DFT results

[CCSD(T)//ωB97X-D3(BJ)] gas-phase dissociation MgCl(NHMe) → Mg(NHMe) + Cl (remark: not checked against measurements): BDE(0 K) = 4.85 eV
[ωB97M-V//ωB97X-D3(BJ)] the gas-phase dissociation W(CF3)F5 → WF5 + CF3 (remark: not checked against measurements): BDE(0 K) = 1.70 eV
[CCSD(T)//ωB97X-D3(BJ)] gas-phase dissociation SbH2(NEtMe) → SbH2 + NEtMe (remark: not checked against measurements): BDE(0 K) = 2.05 eV
[CCSD(T)//ωB97X-D3(BJ)] gas-phase fragmentation of CF3CF=CHF into CHFCFCF2 and atomic fluorine, parent molecule: (Z)-1,2,3,3,3-pentafluoropropene (remark: not checked against measurements): BDE(0 K) = 5.11 eV
[PBE0-D3(BJ)//ωB97X-D3(BJ)] unimolecular gas-phase decomposition of TaO(OH)2 to TaO(OH) + OH (remark: not checked against measurements): BDE(0 K) = 5.49 eV
[B2GP-PLYP-D3(BJ)//ωB97X-D3(BJ)] the gas-phase dissociation InMe2F → InMe2 + F (remark: not checked against measurements): BDE(0 K) = 5.19 eV
[r2SCAN-D4//ωB97X-D3(BJ)] the gas-phase dissociation WCl3Br2 → WCl3Br + Br (remark: not checked against measurements): BDE(0 K) = 2.27 eV
[CCSD(T)//ωB97X-D3(BJ)] gas-phase dissociation SeMe2 → SeMe + CH3 (remark: not checked against measurements): BDE(0 K) = 2.62 eV
[CCSD(T)//ωB97X-D3(BJ)] the gas-phase dissociation SiMe3(NHMe) → SiMe3 + NHMe (remark: not checked against measurements): BDE(0 K) = 4.38 eV
[B2GP-PLYP-D3(BJ)//ωB97X-D3(BJ)] unimolecular gas-phase decomposition of WF5(NH2) to WF5 + NH2 (remark: not checked against measurements): BDE(0 K) = 3.44 eV
[PBE0-D3(BJ)//ωB97X-D3(BJ)] gas-phase dissociation SnCl4(NHMe2) → SnCl4 + HNMe2 (remark: not checked against measurements): BDE(0 K) = 0.84 eV
[ωB97M-V//ωB97X-D3(BJ)] RhH2 + H channel of gas-phase RhH3 dissociation (remark: not checked against measurements): BDE(0 K) = 2.80 eV
[PBE0-D3(BJ)//ωB97X-D3(BJ)] GeHFCl + F channel of gas-phase GeHF2Cl dissociation (remark: not checked against measurements): BDE(0 K) = 5.20 eV
[r2SCAN-D4//ωB97X-D3(BJ)] CBr + H channel of gas-phase CHBr dissociation (remark: not checked against measurements; a ground state's spin is unsure): BDE(0 K) = 3.41 eV
[PBE0-D3(BJ)//ωB97X-D3(BJ)] the gas-phase dissociation NiBr2 → NiBr + Br (remark: not checked against measurements): BDE(0 K) = 3.28 eV
[PBE0-D3(BJ)//ωB97X-D3(BJ)] ScI(OH) + I channel of gas-phase ScI2(OH) dissociation (remark: not checked against measurements): BDE(0 K) = 3.76 eV
[PBE0-D3(BJ)//ωB97X-D3(BJ)] unimolecular gas-phase decomposition of SiCl3(NCO) to SiCl3 + NCO (remark: not checked against measurements): BDE(0 K) = 4.94 eV
[ωB97M-V//ωB97X-D3(BJ)] the gas-phase dissociation MoCp(CO) → Mo(CO) + Cp (remark: not checked against measurements; a ground state's spin is unsure): BDE(0 K) = 4.14 eV
[r2SCAN-D4//ωB97X-D3(BJ)] Ti(SiCl3)Cl2 + Cl channel of gas-phase Ti(SiCl3)Cl3 dissociation (remark: not checked against measurements): BDE(0 K) = 3.98 eV
[r2SCAN-D4//ωB97X-D3(BJ)] gas-phase dissociation nOctSH → CH3CH2CH2CH2CH2CH2CH2 + CH2SH, parent molecule: 1-octanethiol (remark: not checked against measurements): BDE(0 K) = 3.12 eV
[ωB97M-V//ωB97X-D3(BJ)] gas-phase dissociation ScH(OMe)2 → Sc(OMe)2 + H (remark: not checked against measurements): BDE(0 K) = 3.13 eV
[r2SCAN-D4//ωB97X-D3(BJ)] gas-phase dissociation HfCp(OH) → HfCp + OH (remark: not checked against measurements): BDE(0 K) = 5.71 eV
[CCSD(T)//ωB97X-D3(BJ)] gas-phase dissociation HfH(vinyl)3 → HfH(vinyl)2 + C2H3 (remark: not checked against measurements): BDE(0 K) = 3.79 eV
[B2GP-PLYP-D3(BJ)//ωB97X-D3(BJ)] IrO + F channel of gas-phase IrOF dissociation (remark: not checked against measurements; a ground state's spin is unsure): BDE(0 K) = 5.35 eV
[PBE0-D3(BJ)//ωB97X-D3(BJ)] RhF2 + Cl channel of gas-phase RhF2Cl dissociation (remark: not checked against measurements): BDE(0 K) = 2.09 eV
[ωB97M-V//ωB97X-D3(BJ)] OsOF3 + F channel of gas-phase OsOF4 dissociation (remark: not checked against measurements): BDE(0 K) = 3.65 eV
[PBE0-D3(BJ)//ωB97X-D3(BJ)] the gas-phase dissociation TaBr → Ta + Br (remark: not checked against measurements; includes a large, rough spin-orbit shift; a ground state's spin is unsure; an atom's spin-orbit lowering may be too small): BDE(0 K) = 3.64 eV
[PBE0-D3(BJ)//ωB97X-D3(BJ)] gas-phase dissociation SiI(NMe2)2 → SiI(NMe2) + NMe2 (remark: not checked against measurements): BDE(0 K) = 2.06 eV
[r2SCAN-D4//ωB97X-D3(BJ)] gas-phase dissociation InF3(NHMe2) → InF3 + HNMe2 (remark: not checked against measurements): BDE(0 K) = 1.67 eV
[B2GP-PLYP-D3(BJ)//ωB97X-D3(BJ)] gas-phase dissociation GaHEt2 → GaHEt + C2H5 (remark: not checked against measurements): BDE(0 K) = 2.95 eV
[ωB97M-V//ωB97X-D3(BJ)] the gas-phase dissociation Zr(NMe2)(OH) → Zr(OH) + NMe2 (remark: not checked against measurements; a ground state's spin is unsure; spin-contaminated): BDE(0 K) = 3.67 eV
[CCSD(T)//ωB97X-D3(BJ)] gas-phase dissociation SiF3(OMe) → SiF3 + OCH3 (remark: not checked against measurements): BDE(0 K) = 5.49 eV